DFT results

Task: estimate the r2SCAN result for MnAlO3 (space group R-3) (remark: not the ground state).
Answer: heat of formation -2.64 eV/atom

Q: What does PBEsol+D3(BJ) give for CI₃F (space group Pnma, #62)?
A: The calculated min. direct gap is 1.787 eV.

Q: What does optB86b-vdW give for strontium nickel tin silicide (Sr₂Ni₂SnSi₃) (space group Cm, #8) ([100] axis strained uniaxially by +1.5%)?
A: The electronic density of states near the Fermi level (within about 0.4 eV) is 0.467 states/eV per atom.

Q: What does PET-OMat-S (machine-learned potential) give for lanthanum yttrium antimonide (LaY₅Sb₆) (space group C2/m, #12)?
A: The G_Hill is 29.36 GPa, the modulus of elasticity (Hill average) is 74.65 GPa, the Poisson's ratio (Voigt–Reuss–Hill average) is 0.271, the polycrystalline P-wave velocity is 3.977 km s⁻¹, the vt (polycrystal) is 2.228 km s⁻¹ and the Debye temperature ΘD from the average sound velocity is 235.7 K.

Task: estimate the r2SCAN result for hafnium vanadium fluoride (HfVF₆) (space group Fm-3m, #225).
Answer: G_Hill 36.16 GPa, modulus of elasticity (Hill average) 95.30 GPa, elastic stiffness c11 235.5 GPa, elastic stiffness c12 12.91 GPa, elastic stiffness c44 12.95 GPa and maximum spin magnetic moment on a single atom 2.690 μB

Task: estimate the mBEEF result for Sc4In3N7 (space group I4/mmm).
Answer: electron effective mass 0.37 m_e

Task: estimate the HSE06 result for cadmium orthosilicate (Cd₂SiO₄) (space group Pbam, #55).
Answer: calculated electronic band gap 2.62 eV

Q: What does PBEsol give for tetragonal lanthanum orthovanadate (remark: doubtful)?
A: The hole conductivity effective mass (directional harmonic mean) is 1.481 m_e.

Q: What does MS2 give for Ta₂Ir intermetallic (space group I4/mmm, #139) ([001] axis strained uniaxially by -2%)?
A: The volume per atom is 16.4 Å^3/atom.

Q: What does HSE06 give for Ga₇N₃Sb₂As₂ (space group P1, #1)?
A: The calculated electronic band gap is 0.73 eV.

Q: What does HSE06 give for strontium lutetium bismuth oxide (Sr₂LuBiO₆) (space group C2/m, #12) (+1.6% (010) biaxial strain, out-of-plane dimension fixed)?
A: The calculated min. direct gap is 3.694 eV, the ΔE vs. the undeformed cell is 6.788 meV atom⁻¹ and the mean in-plane stress (negative in compression) is 4.913 GPa.

Task: estimate the HSE06 result for AgBa₂SbO₆ (space group I4/m, #87) ([001] axis strained uniaxially by -1.2%) (remark: doubtful: the k-points may have missed a band edge, or a crossing of bands).
Answer: calculated electronic band gap 1.99 eV